| formula | symmetry | theory | lowest Γ-point phonon frequency excluding acoustic modes (imaginary reported as negative) [cm⁻¹] |
|---|---|---|---|
| Rh2Cu5 | C2/c, monoclinic | PET-OMat-S (machine-learned potential) | 91.46 |
| Ti5MoZn4 | P4/mmm, tetragonal | SevenNet-l3i5 (machine-learned potential) | 58.42 |
| VPd11 | Cmmm, orthorhombic | MACE-MPA-0 (machine-learned potential) | 95.93 |
| Fe3N2 | Pnma, orthorhombic | DFT-PBEsol | 90.70 |
| TaWReS6 | Cm | SevenNet-0+D3(BJ) (machine-learned potential) | 51.07 |
| MgLaCuGa2 | I-4m2, tetragonal | PET-OMAD-S (machine-learned potential) | 85.13 |
| Zr2NiGe2 | C2/m, monoclinic | PET-OMat-S (machine-learned potential) | 96.83 |
| Zr2Ti2C3 | C2/m, monoclinic | PET-OMat-S (machine-learned potential) | 187.1 |
| Ag5Cu4 | P-3m1, trigonal | SevenNet-0 (machine-learned potential) | 23.13 |
| HfPdCuGa | F-43m, cubic | DFT-PBEsol | 117.3 |
| InAlSe2 | C2/c, monoclinic | MACE-MPA-0 (machine-learned potential) | 31.43 |
| Mg4AuZn3 | R-3m | PET-MAD-S 1.6 (machine-learned potential) | 53.10 |